Computed values

Within r²SCAN, a complex of the hydrogen interstitial and a boron-for-silicon substitution in zircon-type HfSiO₄ (charge 0, C1 symmetry, local vibrational mode: the 2nd highest of 4) is found to have a share of the mode's kinetic energy (on the defect's B) of 0.67, a share of the mode's kinetic energy (on an O 1.39 Å from the defect's B, the higher in share of 2 such) of 0.12, a share of the mode's kinetic energy (on an O 1.39 Å from the defect's B, the lower in share of 2 such) of 0.10 and an angle of the motion from the c axis (for the defect's B) of 30 degrees.

Within r²SCAN-D4/SMD//B3LYP-D4, aqueous hydrolysis of the silicon–nitrogen bond by H2O in silicon nitride modeled as the Si(NH₂)F₂-N(SiH₃)₂ cluster (microsolvated by 3 additional waters, in pure water, associative channel) (remark: this method missed its lab check) is found to have a Gibbs energy of the reactant complex relative to the separated reactants (25 °C) of 18.6 kJ/mol, a Gibbs energy of the first transition state relative to the separated reactants (Si-O forms, 25 °C) of 33.0 kJ/mol, a Gibbs energy of the first intermediate relative to the separated reactants (adduct, 25 °C) of 19.6 kJ/mol, a Gibbs energy of the second transition state relative to the separated reactants (3 H transfers, 25 °C) of 12.8 kJ/mol, a Gibbs energy of the second intermediate relative to the separated reactants (adduct, 25 °C) of -25.7 kJ/mol and a Gibbs energy of the third transition state relative to the separated reactants (Si-O forms, 25 °C) of -8.0 kJ/mol.

Within HSE06 on r²SCAN geometries, SiGe (F-43m) with a substitutional aluminum concentration of 1.5×10²¹ cm⁻³ (6.25% of the silicon sublattice) (atomically ordered alloy, neutral dopants on a regular lattice, r2SCAN cell of the dopant-free crystal, SOC off) (remark: this method missed its lab check) is found to have an optical effective mass of the holes of 0.351 m_e and a unscreened plasma energy of 2.40 eV.

The reaction Si-N + HF → Si-F + H-N of one molecule with one Si-N bond in Si₂₈B₂₄N₅₄C₈H₁₀ model of amorphous SiBCN with 8 at.% hydrogen (at one 1.83 Å bond picked for a low product, with the attacked Si bonded to 3 N and 1 C, and the leaving N to 1 B and 2 Si at angles of 97° and 127° to the bond) was studied in r²SCAN+rVV10 (remark: this method missed its lab check on reaction energies; the glass is a bond-switching model; this glass's gap and easiest reactions may be those of defects), where its free energy of reaction (each gas at 1 bar, 25 °C) equals -2.48 eV, its free energy of reaction (each gas at 1 bar, 400 °C) equals -1.88 eV and its free energy of reaction (each gas at 1 bar, 900 °C) equals -1.11 eV.

The reaction O-SiH(NMe2)2* → O-SiH(NMeCH2)* + HNMe2 (hydrogen transfer between ligands; following O-H* + SiH(NMe2)3 → O-SiH(NMe2)2* + HNMe2; the grafted Si is bonded to one O of the surface) on a-SiO₂ surface, OH coverage 4.1 nm⁻² (periodic surface cell, 1.45 nm²) was studied in HSE06-D3(BJ)//r²SCAN+rVV10 (remark: not checked against measurements; one patch of a glass that a learned potential made; other bonds change too), where its reverse barrier (from the adsorbed products) equals 1.07 eV and its overall barrier (largest rise from any state to a later one, desorption included) equals 2.91 eV.

(3-dimethylaminopropyl)dimethylindium adsorbed on amorphous InGaZnO4 with 6.9 OH per nm² (molecular adsorption, coverage 0.86 nm⁻²) was studied in RPBE-D3//r²SCAN+rVV10 (remark: not checked against measurements; partly dissociated, with a bond stretched by over 18%; one small patch, and a learned potential made the glass; the surface is metastable, as it has a lower form; a bond of the surface opens), where its adsorption energy (negative if bound) equals -1.06 eV.

Within r²SCAN+rVV10, one Cl2 molecule in amorphous SiOCN with 11% H (modelled as Si40O40N18C10H14) (at one cell's lowest site, centred 3.25 Å from the nearest atom of the undisturbed glass, closest contact Cl to H 2.90 Å, at rest) (remark: the glass is a bond-switching model; for the intact gas, which may also react with the glass) is found to have a Bader charge of the molecule of 0.01 e, a bond length in the molecule of 1.978 Å, a largest displacement of an atom of the glass of 0.06 Å and a strain energy of the glass of 0.01 eV.

substitutional Al on the Ti site in amorphous Ti₃₅Al₁₅N₅₀ (site-averaged) was studied in RPBE on r²SCAN geometries (remark: not checked against measurements; a learned potential made the glass), where its substitution energy (against bulk Al and bulk Ti) equals 1.07 eV.

A surface Mo atom (bonded to O and 10 Mo, and to C of the adsorbate; 1.0 Å below the adsorbate-free surface's top heavy atom) beside intact adsorbed tricarbonyl(2,3-dimethylbutadiene)ruthenium on Mo(110) with one threefold-site O atom per two top-layer Mo atoms (2×1 periodicity) (surface coverage 0.89 nm⁻²) was studied in PBEsol ΔSCF on r²SCAN+rVV10 geometries (remark: its lab check passed, but had no case like this; at best metastable, as a reacted form is lower), where its core-level Mo 3d5/2 binding energy (from the Fermi level, calibrated to one measured line) equals 228.21 eV and its core-level Mo 3d5/2 binding-energy shift (relative to the substrate's own line) equals 0.32 eV.

Within rev-vdW-DF2//r²SCAN+rVV10, the reaction BuSH → SBu* + H* (by S-H scission; BuSH = butanethiol) on H-capped germanium (100)-(2×1) surface, one H on each atom of the dimers (simulation cell cross-section 1.28 nm²) (remark: r2SCAN+rVV10 missed its lab check on barriers) is found to have an activation barrier (from the adsorbed state) of 1.15 eV and a transition-state energy (relative to the separated reactants) of 0.79 eV.

Within a collision-limit estimate on CCSD(T)//PBE0-D3(BJ), the gas-phase reaction AlH2(OH) → AlH2 + OH (remark: not checked against measurements) is found to have a log10 of an upper bound on the high-pressure rate constant in s⁻¹ (200 °C) of -42.4, a log10 of an upper bound on the high-pressure rate constant in s⁻¹ (300 °C) of -31.9 and a log10 of an upper bound on the high-pressure rate constant in s⁻¹ (400 °C) of -24.6.

Within transition-state theory on r²SCAN+rVV10 (no better than guessing on published processes), the initial uptake of HfCl4 after the inhibitor acetic acid (100 Pa; a layer with a one-molecule gap in each cell wherever it stays) on bare Cu(111) vs. β-Si₃N₄(0001), σ(OH) = 6.0 nm⁻², σ(NH) = 6.0 nm⁻² (gas-phase precursor at a pressure of 10 Pa) (remark: this method missed its lab check on sticking probabilities; first steps on ideal surfaces, not a film's selectivity; the slab has a lower form; this approach missed its lab check on selectivity; uptake on Cu(111) is rough; uptake on hydroxylated Si3N4 may be too low) is found to have a log10 of the uptake rate on Cu(111) over that on hydroxylated Si3N4 (350 °C) of 6.2.

An O atom (bonded to 2 In and 1 Zn; 2.90 Å from the defect) at an O vacancy holding one H (charge -1; as H on metal; the missing O was bonded to 2 In, 1 Ga and 1 Zn; nearest metals In at 1.8 Å, In at 1.9 Å, In at 2.7 Å, In at 3.3 Å and Ga at 3.6 Å) in amorphous mixed oxide of indium, gallium and zinc in the atomic proportions 5:1:3 was studied in r²SCAN (remark: such values missed their lab check; a learned potential made the glass; it may ionize in a larger cell; metals trap two of the electrons, and in HSE06 such forms are almost never as stable as charge +1), where its quadrupole coupling C_Q of ¹⁷O equals 3.31 MHz and its field-gradient asymmetry η equals 0.81.

Within LDA on r²SCAN+rVV10 geometries, N-doped 180° (100) domain wall (N on the O site) in the polar orthorhombic Pca2_1 phase of Hf₀.₅Zr₀.₅O₂ (same sign of tetragonal distortion in both domains, no polar-layer offset, cations layered along [001], defect of charge -1 at fractional coordinates (0.25, 0.25, 0.25) of the paraelectric parent, 4-coordinated oxygen site, wall area 51 Å² per defect, oxygen stays within its cation tetrahedron as the wall moves) (remark: not checked against measurements; the fixed cell favours places midway through a step; depends on the cell's width; uncorrected for its images' field, which can attract the wall) is found to have a barrier for the wall to step through the defect (easier direction) of 0.350 eV, a barrier for the wall to step through the defect (harder direction) of 0.354 eV, a highest overall climb for the wall to pass the defect (easier direction) of 0.405 eV and a highest overall climb for the wall to pass the defect (harder direction) of 0.416 eV.

Within HSE, a complex of a silicon-site vacancy and an oxygen-on-nitrogen antisite defect in sinoite (Si₂N₂O) (charge 0, spin 1/2, about C1 symmetry, nucleus: O with 2 Si at 1.62 to 1.64 Å, 3.56 Å from the atom with the most spin) is found to have an isotropic ¹⁷O hyperfine coupling a of -17.6 MHz, an axial ¹⁷O hyperfine coupling b (A∥ = a + 2b) of -2.69 MHz, a quadrupole coupling eQVzz/h of ¹⁷O of -5.77 MHz, a field-gradient asymmetry η of 0.04, a net spin on the atom (in its Voronoi cell) of 0.015 electrons and a net s spin on the atom (in its PAW sphere) of 0.002 electrons.

Within PBEsol ΔSCF on HSE06 geometries, an O atom (bonded to 3 Al at 1.78 to 1.93 Å; 2.3 Å from the defect's centre; 4.6 Å into the amorphous Al2O3 from the interface) at an O vacancy (charge 0; 5.4 Å into the amorphous Al2O3 from the interface) in a stack of amorphous Al₂O₃ on the (-201) surface of β-Ga₂O₃ (remark: atoms' shifts narrowly missed their lab check; one small model of the interface; the glass has partly ordered; includes this model's interface dipole) is found to have a core-level O 1s binding-energy shift (relative to the mean line inside the β-Ga2O3 without the defect) of -0.49 eV, an initial-state part of the O 1s shift (relative to the mean line inside the β-Ga2O3 without the defect) of -1.19 eV and a final-state (screening) part of the O 1s shift (relative to the mean line inside the β-Ga2O3 without the defect) of 0.70 eV.